{"formula": "rhombohedral Y6WS12", "sg": "R-3, no. 148", "case": "(0001) biaxial strain, ε = -0.8%", "xc": "HSE06", "electron effective mass m* [m_0]": 0.79}
{"formula": "monoclinic K4NaLiB2P4", "sg": "Cm, no. 8", "xc": "PBEsol+D3", "electron effective mass m* [m_0]": 0.88}
{"formula": "PbTe", "sg": "P63/mmc", "xc": "r2SCAN", "remark": "doubtful", "electron effective mass m* [m_0]": 0.17, "measured": "PbTe (cubic, Fm-3m): electron mass 0.22 m_e (298 K)"}
{"formula": "hexagonal Na3Ba3As2Bi", "sg": "P-62m, no. 189", "case": "at a pressure of 3 GPa", "xc": "HSE06", "electron effective mass m* [m_0]": 0.26}
{"formula": "monoclinic C3H3BrN2O3", "sg": "P21/m, no. 11", "case": "(001) biaxial strain, ε = -1%", "xc": "rVV10", "electron effective mass m* [m_0]": 3.81}
{"formula": "rhombohedral AsN9", "sg": "R-3, no. 148", "xc": "MVS", "electron effective mass m* [m_0]": 7.11}
{"formula": "rhombohedral CuAlS2", "sg": "R-3m, no. 166", "xc": "HSE06", "electron effective mass m* [m_0]": 0.39, "measured": "CuAlS2 (I-42d): electron mass 0.12 m_e (single crystal, exciton reflectivity analysis)"}
{"formula": "C2H2Cl4", "sg": "P21/c", "xc": "HSE06", "remark": "doubtful", "electron effective mass m* [m_0]": 1.66}
{"formula": "monoclinic In2AlTeSe2", "sg": "Cm, no. 8", "case": "(001) biaxial strain, ε = -1%", "xc": "rev-vdW-DF2", "electron effective mass m* [m_0]": 0.11}
{"formula": "trigonal Sr2ZnO3", "sg": "P-3m1, no. 164", "xc": "sX-LDA", "electron effective mass m* [m_0]": 0.35}
{"formula": "Nb2MoO8", "sg": "Cmm2", "case": "at 7.5 GPa", "xc": "MS-PBEl", "electron effective mass m* [m_0]": 1.35}
{"formula": "Rb2PbHfSe4", "sg": "P-1", "case": "P-1 order", "xc": "PBEsol", "electron effective mass m* [m_0]": 1.16}
{"formula": "cubic K2SnCl6", "sg": "Fm-3m", "xc": "PBEsol", "electron effective mass m* [m_0]": 0.44}
{"formula": "rhombohedral Ca3SiN3", "sg": "R-3, no. 148", "xc": "PBEsol", "remark": "doubtful: two programs disagree under PBEsol", "electron effective mass m* [m_0]": 1.68}
{"formula": "tetragonal RuBi4Br2", "sg": "I4/m, no. 87", "case": "(110) biaxial strain, ε = +3%", "xc": "vdW-DF-cx", "remark": "doubtful: the cells may differ in a second way, such as a distortion that only some of them made, so their differences needn't come from the stated change", "electron effective mass m* [m_0]": 0.59}
{"formula": "monoclinic C6H3Cl3", "sg": "C2/c, no. 15", "case": "(001) biaxial strain, ε = -1.6%", "xc": "PBEsol+D3(BJ)", "electron effective mass m* [m_0]": 5.06}
{"formula": "BaPb2Te2Se", "sg": "Immm", "case": "on the lattice of SrPb2Te2Se", "xc": "AK13", "remark": "doubtful", "electron effective mass m* [m_0]": 0.20}
{"formula": "tetragonal Mg2OS", "sg": "I-42d, no. 122", "xc": "r2SCAN", "electron effective mass m* [m_0]": 0.29}
{"formula": "monoclinic benzene (C6H6)", "case": "at a pressure of 1.5 GPa", "xc": "r2SCAN+D3(BJ)", "electron effective mass m* [m_0]": 1.18}
{"formula": "triclinic C18H15BrF3NO", "sg": "P1, no. 1", "xc": "LDA", "electron effective mass m* [m_0]": 2.16}
{"formula": "orthorhombic Cs2AuBi", "sg": "Cmcm, no. 63", "case": "(100) biaxial strain, ε = -3%", "xc": "HSE06", "electron effective mass m* [m_0]": 0.22}
{"formula": "orthorhombic Nb2O5", "sg": "Pmma, no. 51", "case": "(001) biaxial strain, ε = +1%", "xc": "r2SCAN", "electron effective mass m* [m_0]": 0.57, "measured": "Nb2O5 (α): electron mass 4 m_e (oxygen-deficient, n-type, Seebeck effect)"}
{"formula": "LaFCl2", "sg": "R3m", "case": "+0.5% uniaxial strain along [1-100]", "xc": "rev-vdW-DF2", "remark": "doubtful: the pseudopotential, basis or grid may have caused an error", "electron effective mass m* [m_0]": 2.17}
{"formula": "alpha-cristobalite SiO2", "sg": "P41212, no. 92", "xc": "PBEsol", "electron effective mass m* [m_0]": 0.54, "measured": "SiO2 (amorphous): electron mass 0.5 m_e (film, tunnelling effective mass, thermally grown thin oxide, Fowler-Nordheim tunnelling)"}